First-principles data

At the r2SCAN level, Ca₃Ge [Cmcm, No. 63] shows a C44 of 14.5 GPa, a C55 of 25.9 GPa and a C66 of 21.6 GPa.

At the r2SCAN level, Y₃Rh₂Ge₄ [C2/m, No. 12] shows a C46 of 5.1 GPa.